compound & space group & theory & remark & bulk/shear modulus ratio & longitudinal wave speed c$_{L}$ [km/s] & sound velocity v$_{T}$ (shear mode) [km/s] & average acoustic velocity [km/s] & Θ$_{D}$ [K] & glass limit of κ$_{lat}$ [W m-1 K-1] \\
\hline
orthorhombic Sr$_{5}$In$_{2}$N$_{4}$ & Cmce, orthorhombic & r²SCAN & metallic, and in good metals electrons carry most of the heat & 1.53 & 4.72 & 2.79 & 3.09 & 327 & 0.72 \\
orthorhombic LaY$_{2}$Au$_{2}$Zn$_{2}$Si$_{4}$ & Immm, orthorhombic & r²SCAN & metallic, and in good metals electrons carry most of the heat & 1.64 & 5.00 & 2.90 & 3.22 & 355 & 0.82 \\
Au4ZnSn & P2/m & r²SCAN & metallic, and in good metals electrons carry most of the heat & 7.28 & 2.90 & 0.99 & 1.13 & 127 & 0.39 \\
tetragonal Sr$_{2}$Au$_{3}$Al$_{4}$Sn & P$\bar{4}$m2, tetragonal & r²SCAN & metallic, and in good metals electrons carry most of the heat & 2.44 & 3.97 & 2.04 & 2.29 & 244 & 0.57 \\
trigonal CaTiWO$_{6}$ & P$\bar{3}$1c, trigonal & r²SCAN & - & 2.15 & 5.93 & 3.18 & 3.55 & 454 & 1.3 \\
orthorhombic Ba$_{2}$MnS$_{4}$ & Pnma, orthorhombic & r²SCAN+rVV10 & metallic, and in good metals electrons carry most of the heat & 2.33 & 3.99 & 2.09 & 2.33 & 236 & 0.52 \\
Pt5Zn & Cmmm & r²SCAN & metallic, and in good metals electrons carry most of the heat & 3.31 & 4.25 & 1.97 & 2.22 & 268 & 0.75 \\
La2InGaO6 & P21/c & r²SCAN & - & 2.36 & 6.08 & 3.17 & 3.54 & 449 & 1.3 \\
tetragonal Ti$_{3}$VRh$_{12}$ & P4/mmm, tetragonal & r²SCAN & metallic, and in good metals electrons carry most of the heat & 1.75 & 6.52 & 3.71 & 4.13 & 512 & 1.3 \\
hexagonal ordered HfSb$_{0.25}$As$_{0.5}$P$_{0.25}$ & P$\bar{6}$m2, hexagonal & r²SCAN & metallic, and in good metals electrons carry most of the heat & 1.85 & 4.66 & 2.61 & 2.90 & 317 & 0.74 \\
orthorhombic YMoC$_{2}$ & Pnma, orthorhombic & r²SCAN & metallic, and in good metals electrons carry most of the heat & 1.84 & 7.28 & 4.09 & 4.55 & 576 & 1.6 \\
CuSnF6 & P-1 & r²SCAN & - & 1.19 & 3.53 & 2.22 & 2.44 & 309 & 0.80 \\
monoclinic Ag$_{3}$GeF$_{9}$ & C2/c, monoclinic & r²SCAN & - & 2.26 & 3.41 & 1.80 & 2.01 & 244 & 0.65 \\
Ni3OF5 & Pmn21 & r²SCAN+U & - & 2.76 & 6.12 & 3.02 & 3.39 & 454 & 1.4 \\
monoclinic Sc$_{6}$AsTe$_{3}$Se$_{2}$ & C2/m, monoclinic & r²SCAN & metallic, and in good metals electrons carry most of the heat & 1.73 & 5.00 & 2.86 & 3.18 & 333 & 0.74 \\
Ir4PtIn5 & P4/mmm & r²SCAN & metallic, and in good metals electrons carry most of the heat & 2.89 & 4.30 & 2.09 & 2.35 & 273 & 0.72 \\
tetragonal La$_{2}$ScSn$_{2}$ & P4/mbm, tetragonal & r²SCAN & metallic, and in good metals electrons carry most of the heat & 1.55 & 4.32 & 2.54 & 2.82 & 268 & 0.54 \\
orthorhombic Ca$_{5}$YMg$_{4}$ & Pmmm, orthorhombic & r²SCAN & metallic, and in good metals electrons carry most of the heat & 1.73 & 4.90 & 2.80 & 3.11 & 289 & 0.57 \\
rhombohedral Sc$_{4}$Ni$_{2}$PtZn & R$\bar{3}$m, rhombohedral & r²SCAN & metallic, and in good metals electrons carry most of the heat & 2.57 & 4.99 & 2.52 & 2.83 & 329 & 0.85 \\
Sr8AuAs5 & I-4 & r²SCAN+rVV10 & - & 1.61 & 3.79 & 2.21 & 2.45 & 235 & 0.47 \\
Fe2Pd7Pt2 & P-1 & r²SCAN & metallic, and in good metals electrons carry most of the heat & 2.97 & 4.70 & 2.26 & 2.55 & 310 & 0.86 \\
tetragonal TiNi$_{6}$Ge & P4/mmm, tetragonal & r²SCAN & metallic, and in good metals electrons carry most of the heat & 2.14 & 6.30 & 3.38 & 3.78 & 502 & 1.5 \\
trigonal Sn$_{3}$As$_{2}$Se$_{6}$ & P$\bar{3}$, trigonal & r²SCAN+rVV10 & - & 3.18 & 3.07 & 1.45 & 1.63 & 160 & 0.36 \\
YMnRuP2 & I-4m2 & r²SCAN & metallic, and in good metals electrons carry most of the heat & 1.77 & 6.09 & 3.46 & 3.84 & 460 & 1.2 \\